DFT results

crystal, system, functional, remark, result
EtCOOH adsorbed on amorphous SiO2 with 4.1 OH per nm², "coverage 0.69 per nm², intact", r²SCAN+rVV10 in VASP, "this method missed its lab check; one small patch, and a learned potential made the glass; the surface is metastable, as it has a lower form", adsorption energy (negative if bound) -1.19 eV
"bond-breaking step RuO2* → RuO* + O* on silicon-precovered ruthenium (0001), 15.7 Si nm⁻²", 1.02 nm² cell, RPBE//rev-vdW-DF2, this method puts whole depositions too far uphill; the layer is metastable, ΔE of reaction with adsorbates at infinite separation -0.35 eV
the Mo adatom on bcc Mo(310), ideal cut, RPBE, not checked against measurements, "formation energy E_f, bulk reference 0.30 eV"
"fcc Ir(100) with 7.6 nm⁻² of H, randomly deposited and then annealed", "mean of 2 samples, 118 Å² surface cell", LAK + Boltzmann transport, the same calculation in r2SCAN missed its lab check, diffuse scattering fraction 1 - p (0 for specular scattering) 0.430; one surface's contribution to (ρ − ρ_0)d in a thick film 3.23 μΩ cm nm